Sr3P2 [No. 62] | DFT (r2SCAN) | volume: 30.4 Å³ per atom
Cs3Cr3Bi7Sb2 [No. 1] | DFT (r2SCAN) | volume: 38.3 Å³ per atom
half-Heusler LaPdBi | DFT (r2SCAN) | volume: 27.8 Å³ per atom
Li2MgGe5 [No. 122] | DFT (r2SCAN) | volume: 20.8 Å³ per atom
Ba3YBi2 [No. 123], no spin | DFT (r2SCAN) | volume: 41.3 Å³ per atom
Rb2MnTiCl6 [C2/m] | r2SCAN+U+rVV10 | volume: 26.1 Å³ per atom
Na3Fe2PdO6 [No. 12] | r2SCAN+U | volume: 10.9 Å³ per atom
RbBi2IF6 [No. 65] | r2SCAN+rVV10 | volume: 19.8 Å³ per atom